## triclinic VS$_{3}$ [P$\bar{1}$]
rVV10 results
formation energy: -0.75 eV per atom

## rhombohedral CsIF$_{6}$ [R$\bar{3}$m]
AM05 results
formation energy: -1.97 eV per atom

## tetragonal Al$_{2}$PtRu$_{2}$IrMn$_{2}$ [P$\bar{4}$m2]
HSE06 results
formation energy: -0.71 eV per atom

## tetragonal PtFr$_{2}$H$_{4}$ [I4/mmm]
r2SCAN results
formation energy: -0.44 eV per atom

## GeSi3 [P-4m2]
LDA results
remark: doubtful: it includes the strain energy of another functional's geometry
formation energy: 0.01 eV per atom

## tetragonal AgAuHf [I4mm]
r2SCAN results
formation energy: -0.31 eV per atom

## tetragonal Sn$_{7}$Ir$_{2}$Ca [I4/mmm]
HSE06 results
formation energy: -0.32 eV per atom

## Pd2HfGe2 [I4/mmm]
PBEsol results
formation energy: -0.52 eV per atom

## tetragonal Rh$_{3}$Mo$_{2}$ [I4/mmm]
r2SCAN results
remark: doubtful: it includes the strain energy of another functional's geometry
formation energy: 0.07 eV per atom

## monoclinic TaBiTe$_{4}$ [C2/m]
LDA results
formation energy: -0.13 eV per atom

## cubic Ga$_{2}$In$_{6}$N [Fm$\bar{3}$m]
MACE-MPA-0 (machine-learned potential) results
formation energy: 0.20 eV per atom

## Fe3Ni [Immm]
revTPSS results
formation energy: 0.02 eV per atom

## Pd3Bi [I4/mmm]
HSE06 results
formation energy: -0.43 eV per atom

## VIr2 [Cmcm]
SevenNet-0 (machine-learned potential) results
formation energy: -0.48 eV per atom

## hexagonal RhMn$_{2}$N [P$\bar{6}$m2]
SevenNet-0 (machine-learned potential) results
formation energy: -0.20 eV per atom

## trigonal Cd$_{5}$BeTe$_{6}$ [P3m1]
MS0 results
remark: doubtful: it includes the strain energy of another functional's geometry
formation energy: -0.40 eV per atom